Calculated properties

SiHCl$_{3}$ adsorbed on the bare (0001) facet of Co, coverage 1.19 per nm², reacted: split into SiCl2 (on Co), H (on Co) and Cl (on Co), 1 Si-H and 1 Si-Cl bonds opened by vdW-DF2 (remark: the same calculation in r2SCAN+rVV10 missed its lab check; other products may be lower) → reactive adsorption energy from the gas (negative if exothermic) -1.10 eV
amorphous Al$_{2}$O$_{3}$ with 7.2 OH/nm², band of the bend of OH bonded to Al (the lower in wavenumber of 2 such; one mode per cell), computational cell 1.1 nm² in area by rev-vdW-DF2 (remark: such values missed their lab check in r2SCAN+rVV10; one small patch, and a learned potential made the glass; less sure, as it couples to atoms that were held) → band position (harmonic approximation) 643 1/cm
decomposition of adsorbed CNC(CH2)NC to adsorbed CH2CNC and adsorbed CN on Co/Si-terminated CoSi(100) by harmonic transition-state theory on optB88-vdW//rev-vdW-DF2 (remark: the same calculation in rev-vdW-DF2 missed its lab check on barriers) → lg(k$_{fwd}$/s⁻¹) at 200 °C 0.9, lg(k$_{fwd}$/s⁻¹) at 300 °C 2.9, lg(k$_{fwd}$/s⁻¹) at 400 °C 4.3, log10(k$_{rev}$/s⁻¹) at 300 °C, per site at unit coverages 2.3
bare Cu(111), reaction [C4H9S]* + Ru(dmbd)(CO)3 → [C4H9S]Ru(dmbd)(CO)2* + CO (Ru(dmbd)(CO)3 = tricarbonyl(2,3-dimethylbutadiene)ruthenium) at a full inhibitor layer of butanethiol (bound by BuSH → C4H9S* + ½ H2; 6.1 per nm²), less one molecule per cell,, 1.48 nm² cell by r2SCAN+rVV10 (remark: a spectator ligand has slipped on or left its metal) → Bader charge on the reacting S atom in the transition state -0.47 e, Bader charge on the reacting Ru atom in the transition state 0.77 e, Bader charge on the reacting C atom in the transition state 0.80 e
ZrNi$_{2}$Si$_{2}$ (#139) by PBEsol (remark: not checked against measurements) → ρ₀λ product along a (constant mean free path approximation) 11.4 ×10⁻¹⁶ Ω m², (ρ₀λ)_c, constant mean free path 7.20 ×10⁻¹⁶ Ω m², orientation-averaged ρ₀λ figure of merit in the constant-mean-free-path approximation 9.55 ×10⁻¹⁶ Ω m²
glassy Al$_{3}$O$_{3}$N, reaction Al-O + H2O → Al-OH + H-O of one molecule with one Al-O bond, single bond of length 1.85 Å chosen for a low saddle-point energy, nearest neighbours 4 O and 1 N for the attacked Al and 3 Al for the leaving O, angles to the bond at the latter 132° and 139° by PBE0-D3(BJ) on r2SCAN+rVV10 geometries (remark: barely checked against measurements; a learned potential made the glass; other bonds change too; probably about 0.2 eV too low, to judge by coupled cluster on molecules; the search is unsure in glasses with a metal; includes the molecule's move from another atom, where it may react more easily; a higher saddle may lie on the way) → E$_{a}$ (from the molecule's lowest state next to the bond) 0.16 eV
methylated amorphous SiO$_{2}$ with 2.8 Si-CH$_{3}$/nm² and 1.4 OH/nm² (model of SiOCH), reaction OH* + OctPO3H2 → C8H18O3P* + H2O (OctPO3H2 = octylphosphonic acid), 2.90 nm² of surface per supercell by ωB97M-V//r2SCAN+rVV10 (remark: not checked against measurements; one patch of a glass that a learned potential made; the slab may have a lower form) → reaction energy to the adsorbed products, relative to the separated reactants -1.08 eV, energy of the separated products relative to the separated reactants -0.59 eV, desorption energy E$_{des}$ of the gas-phase product 0.49 eV
low-k organosilicate glass (SiCOH) with a 2:3 CH3:Si ratio (Si$_{27}$C$_{18}$O$_{45}$H$_{54}$ supercell), reaction Si-CH3 + CH3OH → Si-OCH3 + CH4 of one molecule with one Si-CH3 bond, at one 1.84 Å bond picked for a low transition state and for a low product, with the attacked Si bonded to 3 O and 1 C, and the leaving C to 3 H and 1 Si at angles of 109°, 112° and 112° to the bond, in the product by r2SCAN+rVV10 (remark: the glass is a bond-switching model) → interatomic distance from the attacked Si center to the O of the reacting molecule 1.62 Å
a-Si$_{3}$N$_{4}$ with 4.3 NH$_{2}$/nm² and 4.3 NH/nm², Si2Cl6 adsorbed, 1.16 nm² of surface per supercell by ωB97M-V//r2SCAN+rVV10 (remark: not checked against measurements; includes a surface proton's move; one patch of a glass that a learned potential made; the slab has a lower form) → energy of molecular adsorption, with negative values meaning bound -1.38 eV
beta-Ga$_{2}$O$_{3}$, phosphorus-for-oxygen substitution, S = 1/2 center of charge 0 and roughly Cs symmetry, on the O site coordinated by 3 Ga at 1.91 Å on average by HSE06 (remark: this charge is never the stable one) → spin population summed over all Ga atoms 0.08 electrons, spin population summed over all O atoms 0.26 electrons, spin population summed over all P atoms 0.67 electrons
added Mo atom in a-SiBCN (8% H), mean over the most stable site of each cell by r2SCAN (remark: not checked against measurements; the glass is a bond-switching model; charge or spin leaves the guest in some cells; the guest binds to a flaw of the glass in some cells; a charge between them is left out, as it didn't stay on the guest; inside a band) → transition level (+2/+4) above E$_{v}$ -0.51 eV
elementary step Ni(CO)* → Ni* + CO* on the Al/Ni-terminated NiAl(110) slab by rev-vdW-DF2 (remark: this method puts whole depositions too far uphill) → reaction energy for separately adsorbed reactants and products 0.45 eV
amorphous In-Ga-Zn-O (In:Ga:Zn = 4:2:3), In atom (neighbours O at 2.13, 2.14, 2.18, 2.20, 2.20 and 2.26 Å; nearest metal Ga at 3.04 Å; 3.17 Å from the defect) at interstitial H (charge +1; as a hydroxyl; nearest metals Ga at 2.4 Å, In at 2.7 Å, Ga at 2.8 Å, In at 2.8 Å and In at 2.8 Å) by HSE06 ΔSCF on r2SCAN geometries (remark: not checked against measurements; a learned potential made the glass; without the cell's charged background, about 0.2 eV higher per unit of positive charge) → ΔBE(In 3d) relative to the In mean in the defect-free film -0.43 eV
amorphous In-Ga-Zn-O (In:Ga:Zn = 2:1:2), Zn atom (bonded to 5 O; 3.77 Å from the defect) at interstitial H (charge +1; as a hydroxyl; nearest metals In at 2.5 Å, Ga at 2.7 Å, In at 2.7 Å, In at 2.9 Å and Ga at 2.9 Å) by r2SCAN (remark: not checked against measurements; a learned potential made the glass; without the cell's charged background, about 0.2 eV higher per unit of positive charge; with the core hole its sign may differ) → initial-state zinc 1s core-electron binding energy minus its mean value in the film without defects 0.48 eV, Zn 1s binding energy shift in the initial-state approximation, relative to the same atom without the defect 0.22 eV
RuAl(110) (clean surface), Br atom (bonded to Si, and to Ru of the surface; one of 2 alike) of intact adsorbed SiBr4, adsorbed at a surface density of 1.00 × 10¹⁴ per cm² by r2SCAN+rVV10 (remark: at best metastable, as a reacted form is lower) → bond length d(Br-Si) 2.24 Å, distance from adsorbate Br to the bonded surface Ru atom 2.65 Å, Δz above the uppermost heavy atom of the adsorbate-free surface 2.7 Å
amorphous In-Ga-Zn-O (In:Ga:Zn = 1:2:1), O atom (bonded to 1 In and 3 Zn; 2.80 Å from the defect) at interstitial H (charge +1; as a hydroxyl; nearest metals Ga at 2.4 Å, Ga at 2.4 Å, Zn at 2.4 Å, Ga at 2.7 Å and Zn at 2.9 Å) by r2SCAN (remark: not checked against measurements; a learned potential made the glass; without the cell's charged background, about 0.2 eV higher per unit of positive charge; with the core hole its sign may differ) → initial-state oxygen 1s core-electron binding energy minus its mean value in the film without defects -0.01 eV, O 1s binding energy shift in the initial-state approximation, relative to the same atom without the defect 0.10 eV
the aqueous cleavage of the Ge-Ge bond of Ge(GeH3)3-GeH3 (a cluster model of germanium) by HF2⁻, 3 further explicit waters, etchant at 1 mol/L, direct path with no adduct by ωB97M-V/C-PCM//B3LYP-D4 (remark: this method missed its lab check; ωB97M-V's barriers for Ge and SiGe are far above those from measured etch rates) → ΔG‡ at 25 °C (maximum rise in G from the reactants or any prior minimum) 183.5 kJ/mol, lg(k/s⁻¹) per bond from Eyring theory at 25 °C and c(etchant) = 1 mol/L -19.4
substitutional Ti at the Mo site 4.1 Å below the Si-terminated Mo$_{3}$Si(110) surface by r2SCAN+rVV10 on rescaled rev-vdW-DF2 geometries (remark: the same calculation in rev-vdW-DF2 missed its lab check on pure metals) → formation energy of substitutional Ti on the Mo site (referenced to the elemental solids) -0.87 eV
Be-substituted GaAs (F-43m, 1.56% Be occupancy on the Ga site, 3.4×10²⁰ cm⁻³), without spin-orbit coupling, periodic arrangement of neutral dopant atoms, undoped bulk r2SCAN cell dimensions by LAK on r2SCAN geometries (remark: the same calculation in HSE06 missed its lab check) → Burstein–Moss shift ΔE$_{BM}$ (undoped host, rigid bands, same hole concentration) 0.281 eV, optical hole mass with E$_{F}$ shifted rigidly in the undoped host bands to give the same hole count 0.410 m_0, rigid-band unscreened plasma energy of the pristine host at equal hole density 1.07 eV
gas-phase elimination of atomic hydrogen from CH$_{3}$CHF$_{2}$⁺ yielding CH$_{3}$CF$_{2}$⁺, parent molecule: 1,1-difluoroethane by ωB97M-V//ωB97X-D3(BJ) (remark: not checked against measurements) → E$_{diss}$ at 0 K 0.35 eV
the gas-phase dissociation Pd(hfac)2 → Pd(hfac) + hfac, hfac: hexafluoroacetylacetonato by ωB97M-V//ωB97X-D3(BJ) (remark: not checked against measurements) → energy required to break the bond at T = 0 K 3.32 eV
aqueous cleavage of the Si-O bond of Si(CH3)-O at a corner of the cage Si4O6, whose other corners bear H (a cluster model of a low-k organosilicate) by HF2⁻, 3 added explicit waters, c(etchant) = 1 mol/L, along the associative path by LC-ωPBE-D3(BJ)/SMD//B3LYP-D4 (remark: this method missed its lab check) → reactant-complex free energy at 25 °C, referenced to the free reactants 33.8 kJ/mol, first transition-state free energy referenced to the reactants at infinite separation (silicon–fluorine bond formation, 25 °C) 54.4 kJ/mol, Gibbs free energy of the intermediate (adduct) relative to the separated reactants at 25 °C 37.7 kJ/mol, ΔG‡ of TS2 (Si–O scission with 2 H transfers, 25 °C) measured from the separated reactants 45.1 kJ/mol, ΔG(separated reactants → product complex) at 25 °C -35.8 kJ/mol
ScAlGe (#63), r²SCAN meta-GGA geometry, axes labelled b, c, a from longest to shortest by r2SCAN + SOC + Boltzmann transport with a constant mean free path (remark: the same calculation in r2SCAN missed its lab check; a component's sign depends on the scattering that is assumed) → ordinary Hall coefficient R$_{0}$ at 295 K in a weak field parallel to a (negative for electron-like carriers) 2.18 ×10⁻¹⁰ m³/C, ordinary low-field Hall coefficient R$_{H}$ for B ∥ b at 295 K (negative for electrons) -0.294 ×10⁻¹⁰ m³/C, ordinary part of the weak-field Hall coefficient at 295 K for H//c (R$_{H}$ < 0 if electron-like) 8.79 ×10⁻¹⁰ m³/C, direction-averaged ordinary low-field Hall coefficient R$_{H}$ at 295 K (negative for electrons) 3.56 ×10⁻¹⁰ m³/C
non-crystalline In$_{2}$O$_{3}$, In atom (neighbours O at 2.11, 2.12, 2.12, 2.14 and 2.33 Å; nearest metal In at 3.19 Å; 3.94 Å from the defect) at an O vacancy holding one H (charge 0; as H on metal; the missing O was bonded to 3 In; nearest metals In at 2.1 Å, In at 2.5 Å, In at 2.5 Å, In at 3.3 Å and In at 3.6 Å) by LAK on r2SCAN geometries (remark: not checked against measurements; a learned potential made the glass; it may ionize in a larger cell; the isotropic part lacks core polarization; this form is never the stable one in HSE06) → isotropic ¹¹⁵In HFCC 6.8 MHz, principal value of A(¹¹⁵In) with the smallest magnitude -2.7 MHz, intermediate-magnitude principal value of the ¹¹⁵In hyperfine tensor -3.6 MHz, largest-magnitude principal value of the ¹¹⁵In hyperfine tensor 26.6 MHz
amorphous HfO$_{2}$ with 6.7 OH groups/nm², N atom (in C6H18HfN3; bonded to 2 C and Hf, and to Hf of the surface) of the adsorbed product of the step O-H* + Hf(NMe2)4 → O-Hf(NMe2)3* + HNMe2, adsorbed at a surface density of 0.84 × 10¹⁴ per cm² by r2SCAN on r2SCAN+rVV10 geometries (remark: one small patch, and a learned potential made the glass; the product may have lower forms) → ground-state Bader charge of N -1.30 e, final-state Bader charge of N, including the core-hole charge -1.22 e, ΔN$_{Bader}$ of the adsorbate (core-hole state minus ground state, overestimates charge transfer) 0.20
V_O with added H near the a-Al$_{2}$O$_{3}$/a-InGaZnO$_{4}$ interface, 2.5 Å from interface 2 on the amorphous InGaZnO$_{4}$ side by HSE06 (remark: one site in one model; the passivant doesn't stay bonded at the defect; its depth differs with its charge) → spin-only total magnetic moment of the supercell, charge state +3 0.00 μB, closest-neighbor bond length of the H atom, to O, charge state +3 0.965 Å, IAO charge of the H atom, charge state +3 0.40 e
SiCl$_{3}$F adsorbate on TaSi$_{2}$(10$\bar{1}$2), Si-terminated by rev-vdW-DF2 (remark: this method missed its lab check on binding energies) → harmonic Gibbs free energy of adsorption at 10 Pa and 200 °C 0.81 eV, harmonic Gibbs free energy of adsorption at 10 Pa and 300 °C 1.05 eV, harmonic Gibbs free energy of adsorption at 10 Pa and 400 °C 1.28 eV
HCl-mediated Ga–N bond scission in the GaN model cluster GaCl$_{2}$(H$_{2}$O)-NH$_{2}$ in water, 3 additional explicit water molecules, 1 M preassociated etchant, incoming ligand binds to the metal first by ωB97M-V/C-PCM//B3LYP-D4 (remark: this method missed its lab check; the change with temperature is unreliable; the metal has fewer neighbors than in many solids, so may react far more easily than its film; the metal may hold too few waters; ωB97M-V's barriers on metals are below measured ones) → base-10 logarithm of the per-bond Eyring rate in s⁻¹ at 80 °C and a pre-associated etchant concentration of 1 mol L⁻¹ 5.3
ruthenium interstitial in hydrogenated silicon nitride glass (SiN:H), 20 at.% hydrogen, q = +1, E$_{F}$ = E$_{g}$/2 above the VBM, average of the lowest-energy sites of all cells by PBEsol on r2SCAN geometries (remark: not checked against measurements; the glass is a bond-switching model; the glass settled further in some cells) → E$_{sol}$ vs. bulk Ru 2.80 eV, dissolution energy with respect to a free Ru atom -4.97 eV
damiaoite (PtIn$_{2}$), (001)-oriented single crystal, current direction [110], completely diffuse boundary scattering at the surfaces by r2SCAN + a Boltzmann size-effect model (remark: not checked against measurements; its bulk resistivity comes from a calculation that missed its lab check) → ρ$_{film}$ (5 nm, 295 K) 15.3 μΩ·cm, ρ$_{film}$ (10 nm, 295 K) 10.9 μΩ·cm, ρ$_{film}$ (20 nm, 295 K) 8.36 μΩ·cm
two-atom system of uncharged H and Ca in free space, ΔE = E$_{pair}$ − ΣE_atom, lowest electronic state identified by scalar-relativistic LDA (remark: not checked against measurements) → interatomic potential at 0.6 Å 41.80 eV, interatomic potential at 0.7 Å 25.97 eV, interatomic potential at 0.8 Å 16.66 eV, interatomic potential at 0.9 Å 10.79 eV, interatomic potential at 1 Å 6.880 eV, interatomic potential at 1.1 Å 4.126 eV
TiSi (#62), unsupported 0.18-nm-thick nanosheet with (010) faces, made, 1 ML, T = 300 K, I ∥ [100] by RPBE on rescaled r2SCAN geometries (remark: not checked against measurements; partly reconstructed from the ideal cut; functionals differ widely on its moments) → ballistic Landauer conductance per unit width at μ − E$_{F}$ = -0.2 eV 0.740 G₀/nm, ballistic Landauer conductance per unit width at μ − E$_{F}$ = -0.1 eV 0.379 G₀/nm, ballistic Landauer conductance per unit width at μ − E$_{F}$ = +0.1 eV 0.294 G₀/nm, ballistic Landauer conductance per unit width at μ − E$_{F}$ = +0.2 eV 1.38 G₀/nm